{"formula": "GaCo3Ge2", "sg": "P6/mmm", "xc": "r2SCAN", "site magnetic moment (max.) [Bohr magnetons]": 0.92, "saturation magnetic polarisation Js [T]": 0.00, "magnitude of the spin polarization at the Fermi level [%]": 0.00, "E(lowest non-FM order) − E(FM) [meV per magnetic atom]": -18}
{"formula": "YPt4Zn", "sg": "F-43m", "xc": "PBEsol", "bulk modulus K [GPa]": 185}
{"formula": "PtGeSi", "sg": "F-43m", "xc": "r2SCAN", "atomic volume [A^3/atom]": 17.1}
{"formula": "In23MoSe30S6", "sg": "Cm", "case": "(11-2) surface", "xc": "r2SCAN+rVV10", "remark": "perhaps lowered by a distortion", "surface energy γ [J/m^2]": 0.41}
{"formula": "Mn2Sr3O8", "sg": "R-3m", "xc": "r2SCAN", "shear modulus of elasticity [GPa]": 40, "elastic modulus [GPa]": 105}
{"formula": "BiY3O6", "sg": "R-3", "xc": "r2SCAN", "theoretical band gap Eg [eV]": 3.15}
{"formula": "SrO2", "sg": "I4/mmm", "xc": "r2SCAN0", "εs": 11.2}
{"formula": "Mn2Ti2F15", "sg": "C2", "xc": "r2SCAN+U+rVV10", "ρ_calc [g/cm³]": 3.57, "energy relative to competing phases [meV/atom]": 17}
{"formula": "ilmenite-type MgGeO3", "sg": "R-3", "case": "(0001) surface", "xc": "r2SCAN", "surface energy γ [J/m^2]": 1.14}
{"formula": "Bi12Ir4Li", "sg": "Im-3", "xc": "r2SCAN+rVV10", "atomic volume [A^3/atom]": 27.0}
{"formula": "TiO2", "sg": "P-31m", "xc": "r2SCAN", "theoretical band gap Eg [eV]": 2.37, "experiment": "TiO2 (phase not stated): band gap 3.0 eV (bulk)"}
{"formula": "Ir24Ge2O3", "sg": "P-1", "xc": "r2SCAN", "formation enthalpy [eV/atom]": -0.19}
{"formula": "Cd2PoSe", "sg": "I-42d", "xc": "HSE06", "magnetic moment [Bohr magnetons per atom]": 0.00}
{"formula": "In3Tl3SiS8", "sg": "Cc", "case": "carriers: holes", "xc": "HSE06", "smallest eigenvalue of the HSE06 hole effective mass tensor [m_0]": 0.64, "HSE06-calculated hole mass mh along the highest-mass direction [m_0]": 1.84, "assured hole density-of-states effective mass (HSE06) [m_0]": 0.88, "Nv*K* for holes (HSE06)": 1.3, "assured hole Fermi surface complexity factor (HSE06)": 1.1, "min[E_VB1(k) − E_VB2(k)] for the top two valence bands near the VBM (HSE06) [eV]": 0.07}
{"formula": "AsSe2", "sg": "P21/c", "xc": "HSE06", "theoretical smallest direct band-gap energy Eg,dir [eV]": 1.85}
{"formula": "InNi2Sc2", "sg": "P4/mbm", "xc": "r2SCAN", "ρ_calc [g/cm³]": 6.34, "energy relative to competing phases [meV/atom]": 14, "cohesive energy Ec [eV/atom]": 4.48, "density of states at the Fermi level [per eV per atom]": 0.53}
{"formula": "Sn2Sr3Se5", "sg": "P1", "xc": "HSE06", "theoretical smallest direct band-gap energy Eg,dir [eV]": 1.26, "theoretical band gap in the presence of spin-orbit coupling [eV]": 1.11}
{"formula": "PbO", "sg": "Aem2", "xc": "G0W0 from r2SCAN (with r2SCAN's spin-orbit coupling added)", "smallest direct bandgap in single-shot GW (G₀W₀) with spin–orbit effects [eV]": 3.08, "theoretical offset of the smallest direct gap above the band gap in G0W0 with SOC [eV]": 0.29}
{"formula": "HfAcN2(10-14) surface", "sg": "R-3m", "xc": "r2SCAN", "vacuum work function [eV]": 1.82}
{"formula": "Bi4Pb3Pd3(11-20) surface", "sg": "R-3", "xc": "r2SCAN+rVV10", "vacuum work function [eV]": 4.14}
{"formula": "Tm3B5O12", "sg": "Pmna", "xc": "r2SCAN", "formation enthalpy [eV/atom]": -3.22}
{"formula": "Mo6Os7Pt2N3", "sg": "Cm", "xc": "r2SCAN", "bulk modulus K [GPa]": 359}
{"formula": "Ba2(O2)2·H2O", "sg": "Fmm2", "xc": "r2SCAN", "magnetic moment [Bohr magnetons per atom]": 0.00}
{"formula": "GaCd6Mg24CuS32", "sg": "P-43m", "xc": "r2SCANh", "formation enthalpy [eV/atom]": -1.45}
{"formula": "Ta7RhLaK7O24", "sg": "R3m", "xc": "r2SCAN", "theoretical band gap Eg [eV]": 1.65}
{"formula": "Fe4BAs2", "sg": "I4/mcm", "xc": "r2SCAN", "site magnetic moment (max.) [Bohr magnetons]": 2.44, "saturation magnetic polarisation Js [T]": 1.28, "magnitude of the spin polarization at the Fermi level [%]": 49, "E(lowest non-FM order) − E(FM) [meV per magnetic atom]": 11}
{"formula": "Sr29La2O32", "sg": "I4/mmm", "xc": "r2SCAN", "ρ_calc [g/cm³]": 5.03, "energy relative to competing phases [meV/atom]": 25, "cohesive energy Ec [eV/atom]": 5.40}
{"formula": "Cs3Ta6Sn2Sb4", "sg": "C2/m", "case": "(001) surface", "xc": "r2SCAN+rVV10", "surface energy γ [J/m^2]": 0.12}
{"formula": "ZnCo2Mn", "sg": "Fm-3m", "xc": "r2SCAN", "atomic volume [A^3/atom]": 11.7}
{"formula": "WNa2O4", "sg": "C2/c", "xc": "r2SCAN", "ρ_calc [g/cm³]": 4.89, "energy relative to competing phases [meV/atom]": 39, "cohesive energy Ec [eV/atom]": 5.37}
{"formula": "Ti3AlO8", "sg": "Pmmn", "xc": "r2SCAN+U", "ρ_calc [g/cm³]": 3.71, "energy relative to competing phases [meV/atom]": 105}
{"formula": "Bi2O5", "sg": "C2/c", "xc": "HSE06 with spin-orbit coupling", "minimum direct gap minus fundamental gap from HSE06 with spin-orbit coupling [eV]": 0.03, "decrease in the HSE06 bandgap on including SOC [eV]": -0.03}